DFT results

Calculations on one excess La atom in amorphous Si-rich silicon nitride (SiN) hydrogenated to 13 at.% H (charge +2 e, most stable site in each amorphous cell, cell-averaged) with DFT (r2SCAN) (remark: the glass is a bond-switching model; charge or spin leaves the guest in some cells) yield a N↑ − N↓ of 1 Bohr magnetons.